Sc4AlInSi4 in P4/m by DFT (LDA) → density of states within about 0.4 eV of the Fermi level 0.385 states/eV per atom
TaMo3S4Se4, P replacing S (site 2 of 4) in a sheet, 1 in every 12 substituted by r2SCAN+SOC → density of states within about 0.4 eV of the Fermi level 0.350 states/eV per atom
RaMgSbH in P3m1 by SOGGA → volume 25.6 Å³ per atom
YInSe3 in R3m, #160, two-dimensional crystal, 2 monolayers by r2SCAN+D3(BJ) → theoretical band gap 0.00 eV
BiIn3Te6 in P2_1/m, #11 by HSE06+D3(BJ) → theoretical smallest direct gap 0.669 eV
BaSi2 in P6/mmm, (10-11) surface, 8.7 Å film by DFT-r2SCAN → work function 3.04 eV
Ba4RhAu in P4/mmm, #123 by DFT-r2SCAN → volume 38.6 Å³ per atom
cotunnite HfO2, (010) face, d_slab = 4.9 Å by HISS+SOC → theoretical band gap 7.04 eV [experimental value: bulk HfO2 (phase not stated): band gap = 5.9 eV]
ZrTiAs2 in P63mc by vdW-DF3-opt2 → density of states within about 0.4 eV of the Fermi level 0.461 states/eV per atom
Mg2Rh3In in Cmmm, #65, neutral Mg antisite on the Rh site (next to 4 In and 4 Mg), 54 atoms per supercell by DFT-HSE06 → density of states within about 0.4 eV of the Fermi level 0.285 states/eV per atom
PdSeO3, sheet by vdW-DF-C09 → theoretical widest gap near the Fermi level 0.351 eV, theoretical gap between filled and empty levels 0.351 eV
In3Ga5As8 in Pm, neutral Ga vacancy (site 5 of 5), 32-atom cell, from the pure elements by PET-OMAD-S+D3(BJ) (machine-learned potential) → formation energy 2.86 eV
Ba2CdSe3 in Pnma, #62, In replacing Cd, 1 in every 8 substituted by DFT (LDA) (remark: doubtful: it includes the strain energy of another functional's geometry) → substitution energy 0.73 eV
CaRhAl11 in P-1, #2, neutral Al-site vacancy (next to 9 Al, 2 Ca and 1 Rh), supercell size: 26 atoms, reference: pure elements by DFT-r2SCAN → formation energy 0.62 eV
ordered SnSe0.75S1.25, two-dimensional crystal by DFT-r2SCAN (remark: doubtful) → electron affinity 5.22 eV
TiFeIrGa in F-43m, #216 by DFT (LDA) (remark: doubtful: it includes the strain energy of another functional's geometry) → formation energy -0.68 eV per atom
PdZn5 in Amm2, #38, (110) face, d_slab = 4.6 Å by DFT-r2SCAN (remark: doubtful) → density of states within about 0.2 eV of the Fermi level 0.329 states/eV per atom
ScInN2 in Pmc21, (010) surface, 18.3 Å film by LAK → ionization potential 5.35 eV
BeAl2SiN4 in I-42m, #121, Sn replacing Al, 1 in every 16 substituted by OFR2 (remark: doubtful: it includes the strain energy of another functional's geometry) → substitution energy 5.79 eV
VHf2NbC4 in C2/m, #12 by MACE-MPA-0 (machine-learned potential) → lowest optical phonon at the zone centre (negative if imaginary) 125.6 cm⁻¹
HfTa3C2 in P-3m1, #164, Na replacing Hf, 16.7% Na-doped by r2SCAN+SOC → density of states within about 0.4 eV of the Fermi level 0.442 states/eV per atom
V4FeGe3 in I4/mcm, #140 by r2SCAN+rVV10 → formation energy -0.35 eV per atom
Ca2Pt4Zn3Sn in P-4m2, #115, Li replacing Zn (5-fold site), 1 in every 12 substituted by DFT-PBEsol → density of states within about 0.4 eV of the Fermi level 0.371 states/eV per atom
SrSc2In3 in P4/mmm, #123 by GAM → density of states within about 0.2 eV of the Fermi level 0.701 states/eV per atom
Co7Pd4Ni5 in Pmm2, #25, Fe replacing Ni (next to 2 Co, 8 Ni and 2 Pd), 20% Fe-doped by DFT-PBEsol → density of states within about 0.4 eV of the Fermi level 1.018 states/eV per atom, spin polarisation near the Fermi level -64.22 %, net spin moment of the cell 18.82 μB, largest spin moment on one atom 2.670 μB
Ta3TiV2C6 in P3m1, #156, Si replacing C (site 2 of 6), 1 in every 24 substituted by r2SCAN+rVV10 (remark: doubtful: the cells may differ in a second way, such as a distortion that only some of them made, so their differences needn't come from the stated change) → substitution energy 4.01 eV
Mg2MoPd9 in P4/mmm, #123, In replacing Mg, 1 in every 8 substituted by DFT-PBEsol → density of states within about 0.4 eV of the Fermi level 0.751 states/eV per atom
Ta9Ni2S6 in P-62m, Se substituting for S (4-fold site), 16.7% Se by HISS+SOC → density of states within about 0.4 eV of the Fermi level 0.303 states/eV per atom
Tl2SeBr6 in I4/m, #87 by DFT-PBEsol → shear modulus (Hill average) 4.98 GPa, Young's modulus (Hill average) 13.72 GPa, elastic constant C11 32.35 GPa, elastic constant C12 8.63 GPa, elastic constant C13 15.06 GPa
ordered TaPtAl0.75In0.25 in P-43m, #215 by DFT-PBEsol → mean electron effective mass 0.16 electron masses
D019 Ti3In in P6_3/mmc, #194, Co replacing Ti, 1 in every 18 substituted by rVV10 (remark: doubtful: it includes the strain energy of another functional's geometry) → substitution energy 0.51 eV
Ru2PtNiAl4 in R-3m, #166, (11-20) face, d_slab = 4.2 Å by DFT-HSE06 (remark: doubtful: it includes the strain energy of another functional's geometry) → surface energy 2.23 J/m²